Within r2SCAN, ScTiPt$_{2}$ [C2, No. 5] is found to have a theoretical density of 11.66 g cm⁻³, a ΔE vs. competing phases of 8 meV atom⁻¹, a cohesive energy of the solid of 6.18 eV/atom and a DOS at E$_{F}$ of 0.43 per eV per atom.
Mg$_{2}$MnAl$_{2}$V$_{3}$O$_{2}$(PO$_{4}$)$_{4}$(OH)F [Pm, No. 6] was studied in r²SCAN+U (remark: the magnetic order is undecided), where its maximum atomic magnetic moment μ$_{max}$ equals 3.89 Bohr magnetons, its saturation magnetization equals 0.00 T and its energy by which FM order is favored over the best competing order equals -93.9 meV per magnetic atom.